DFT results

DFT-r2SCAN gives orthorhombic Ba-Rh-Zn compound BaRh2Zn3 (space group Cmcm, #63) a colour CIELAB (L*) of 81, a colour CIELAB (a*) of -1, a colour CIELAB (b*) of 8 and a colour CIELAB (C*) of 8.

DFT-r2SCAN predicts that orthorhombic V-Mo-Al compound VMoAl (space group Cmcm, #63) has a formation energy of -0.2 eV per atom.

DFT-HSE06 gives monoclinic sodium magnesium rhodium oxide (Na3Mg2RhO6) (space group C2/m, #12) a computed band gap of 1.5 eV.

r2SCAN+U+rVV10 predicts that KAg2MnBr6 (space group P1) has a magnetic moment of 0.0 μB per atom.